First-principles data

DFT (PBEsol) run on SrO2 (strontium dioxide), (100) slab, thickness ~10 Å, Se replacing the outermost O atoms finished: conduction band minimum below the vacuum level = 3.7 eV
DFT (PBEsol) run on (110) SnSTe surface (space group Imma, #74), 5.5 Å thick layer finished: conduction band minimum below the vacuum level = 4.5 eV